compound & space group & case & method & remark & result \\
\hline
CuSnO2 & C2/m & -3% biaxial strain in the (010) plane & r²SCAN+D3(BJ) & - & first-shell O bond distance (max.) 1.925 Å; lattice strain Δd/d0 of the (010) planes 0.727 % \\
In3 Rh4 Sc1 & R-3m & +4.5% shear strain between [1-100] and [0001] & HSEsol & doubtful: the average over energy may be far from the value at the Fermi level itself, and can even change the other way & density of electronic states g(E) within roughly 0.2 eV on either side of the Fermi level 0.313 states/eV per atom \\
Mg2TiO4 (dimagnesium titanate) & Imma & -0.8% biaxial strain in the (010) plane & PET-OMAD-S (machine-learned potential) & - & volume per atom 10.6 Å³/atom \\
NiAgCu2 & P2/m & -1% biaxial strain in the (100) plane & DFT (LDA) & - & density of electronic states g(E) within roughly 0.2 eV on either side of the Fermi level 0.511 states/eV per atom; average Fermi velocity 5.112 10⁵ m/s; strain energy 2.581 meV atom⁻¹; mean in-plane normal stress in the tension-positive convention -3.428 GPa \\
Nb2Cr3Mo4 & P-3m1 & - & DFT-HSE06 & - & computed energy gap 0.00 eV \\
As2 Ga3 In1 N2 & R3m & - & BEEF-vdW & - & volume per atom 18.9 Å³/atom \\
wurtzite-derived Mg2PN3 & - & - & DFT-PBEsol & - & onset energy of strong light absorption (abs. coeff. 10/μm) 4.931 eV; power reflection coefficient at 589 nm 13.62 %; index of refraction at 589 nm 2.170; imaginary refractive index (589 nm) 0.000; index of refraction at 193 nm 2.585; imaginary refractive index (193 nm) 0.934 \\
Hg4 Mg2 Pb1 Se7 & R3m & at 4 GPa & DFT-HSE06 & - & lattice parameter a 4.240 Å; c lattice constant 74.89 Å; volumetric mass density 6.884 g/cm3; average nearest-neighbour interatomic distance 2.592 Å; shortest Pb nearest-neighbour distance 2.833 Å; first-shell Pb bond distance (max.) 3.035 Å \\
S4 Se1 Sr3 Te1 Zn3 & C2 & - & DFT-HSE06 & - & ΔEf -1.36 eV per atom \\
Cd4 S1 Se2 Te1 & P-4m2 & +0.5% uniaxial strain along [001] & DFT-r2SCAN & - & volume per atom 29.5 Å³/atom \\
Al1 Ga2 In2 Sb5 & C222_1 & - & DFT-HSE06 & - & computed energy gap 0.75 eV \\
Fe2 Ge2 Y1 & I4/mmm & +0.75% biaxial strain in the (001) plane & MVS & - & magnetic moment per atom 0.98 μB per atom \\
SbBPAs & R3m & - & DFT-HSE06 & - & computed energy gap 0.00 eV \\
Hf4WSe5Te5 & P3m1 & - & DFT-HSE06 & - & computed energy gap 0.00 eV \\
GaVO4 (gallium orthovanadate) & Cmcm & -1.5% uniaxial strain along [100] & DFT-PBEsol & - & computed energy gap 3.13 eV \\
As4 B1 Ga1 Rb6 & C2 & - & r²SCAN+D3(BJ) & doubtful & hole eff. mass (directional harmonic avg.) 2.758 mₑ \\